PBEsol run on Heusler Pd2InMg finished: theoretical energy gap = 0.00 eV
HISS run on Zn5Tl2S8 (I-4m2), using the Zn5In2S8 cell parameters finished: theoretical energy gap = 2.18 eV